First-principles data

Q: What does rev-vdW-DF2 give for the Cu_n cluster (n = 4) adsorbed on a 1T-phase PtSe₂ monolayer (putative global minimum, unreacted with the surface) (remark: the same calculation in r2SCAN+rVV10 missed its lab check)?
A: The E_b = [n E_adatom/slab − E_cluster/slab − (n − 1) E_slab]/n is 0.43 eV, the energy per atom relative to the bulk metal is 1.35 eV, the average binding energy per atom of the supported cluster, free-atom reference (positive = bound) is 2.25 eV and the fragmentation energy into adsorbed clusters of 2 and 2 atoms is 1.25 eV.

Task: estimate the r2SCAN+rVV10 result for a 3-atom Ir cluster on bare RuAl(110) (lowest form found, unreacted with the surface) (remark: this method missed its lab check; the program warned about an electronic state; the slab's magnetism may be an artefact).
Answer: E_b = [n E_adatom/slab − E_cluster/slab − (n − 1) E_slab]/n 0.48 eV, E_detach (one atom to an isolated adatom) 0.59 eV, energy per atom relative to the bulk metal 1.04 eV and average binding energy per atom of the supported cluster, free-atom reference (positive = bound) 6.54 eV